crystal	symmetry	case	theory	remark	result
model native oxide of Cu: Cu2O(100), bridging OH coverage 5.6 per nm²	-	reaction [C2H5O]* + MoCl5 → Cl* + [C2H5O]MoCl4 at a full inhibitor layer of ethanol (bound by EtOH + OH* → C2H5O* + H2O; 5.6 per nm²), less one molecule per cell,, 1.43 nm² cell, gas at 10 Pa	transition-state theory on HSE06-D3(BJ)//r2SCAN+rVV10	not checked against measurements; from a constrained structure, not a true saddle; its electronic state is in doubt; with estimated vibrations	Arrhenius E_a of the reaction from the adsorbed state at 400 °C 0.87 eV; log k (base 10, k in s⁻¹) for the surface reaction from the adsorbed state at 400 °C 7.0; log10 of the reaction probability at 400 °C 0.0
CH2NH2* on Si-terminated TiSi(210) (cell axes b < c < a)	-	-	rev-vdW-DF2	-	net Bader charge of the adsorbate -0.62 e; adsorption-induced work function shift Δφ for a surface area of 0.97 nm² per adsorbate -0.97 eV; upper end of the adsorbate's harmonic vibrational spectrum 3435 1/cm
elementary step MoF4* + * → MoF3* + F* on tetragonal MoSi2(112) with Si termination	-	-	RPBE//rev-vdW-DF2	this method puts whole depositions too far uphill	ΔE of reaction with adsorbates at infinite separation -1.03 eV
H3O⁺-assisted cleavage of the Ge–O bond by HF in water for the Ge(OH)3-OGe(OH)3 cluster model of GeO2	-	3 further explicit waters, etchant at 1 mol/L, its parts already together, associative path	r2SCAN-D4/SMD//B3LYP-D4	this method missed its lab check	Gibbs free energy barrier at 25 °C (largest rise from the reactants or any preceding minimum) 26.7 kJ mol⁻¹; lg(k/s⁻¹) per bond from Eyring theory at 25 °C and c(preassociated etchant) = 1 mol/L 8.1
the reaction cyclo[C(CH3)CH2CH2CH2CH]* → cyclo[C(CH3)CH2CH2CHCH]* + H* on Sc/Si-terminated ScSi(010) (axes c < a < b)	-	-	RPBE//rev-vdW-DF2	the program warned about an electronic state	E_TS relative to the gas-phase reactant 1.02 eV
H_i in low-density a-InGaZnO4 (ρ = 5.24 g/cm³)	-	168-atom sample no. 3	HISS + transition-state theory with r2SCAN prefactors	a learned potential made the glass; the activation energy is too high, to judge by measurements	base-10 logarithm of the defect diffusivity in cm²/s at 100 °C, Fermi energy at the conduction band edge, with trapping at charge -1 -21.6; base-10 logarithm of the defect diffusivity in cm²/s at 200 °C, Fermi energy at the conduction band edge, with trapping at charge -1 -17.3; base-10 logarithm of the defect diffusivity in cm²/s at 300 °C, Fermi energy at the conduction band edge, with trapping at charge -1 -14.6; base-10 logarithm of the defect diffusivity in cm²/s at 400 °C, Fermi energy at the conduction band edge, with trapping at charge -1 -12.6
amorphous HfO2 with 6.7 OH per nm²	-	reaction O-H* + HfCpCl3 → O-HfCl3* + CpH (HfCpCl3 = trichloro(cyclopentadienyl)hafnium) at a full inhibitor layer of bis(dimethylamino)dimethylsilane (bound by SiMe2(NMe2)2 + H* → SiC4H12N* + C2H7N; 1.7 per nm²), 1.19 nm² cell, gas at 10 Pa	transition-state theory on rev-vdW-DF2//r2SCAN+rVV10	not checked against measurements; one patch of a glass that a learned potential made; with estimated vibrations	log k (base 10, k in s⁻¹) for the surface reaction from the adsorbed state at 250 °C -0.4
4H-SiC	P63mc	C on Si's site next to interstitial O, 4H polytype, charge 0, on the Si site with 4 C at 1.88 to 1.89 Å and the C site with 4 Si at 1.88 to 1.90 Å	DFT-r2SCAN	such values missed their lab check; the frozen core may make Si's shifts 10 to 20% too large	Si 2p initial-state CLS (binding-energy scale, perfect-crystal reference) of one atom at a distance of 2.3 Å from the defect centre 0.22 eV; Si 2p initial-state CLS (binding-energy scale, perfect-crystal reference) of one atom at a distance of 2.5 Å from the defect centre 0.09 eV; Si 2p initial-state CLS (binding-energy scale, perfect-crystal reference) of one atom at a distance of 2.6 Å from the defect centre -0.04 eV; Si 2p initial-state CLS (binding-energy scale, perfect-crystal reference) of one atom at a distance of 3.5 Å from the defect centre 0.04 eV; Si 2p initial-state CLS (binding-energy scale, perfect-crystal reference) of one atom at a distance of 4.1 Å from the defect centre -0.11 eV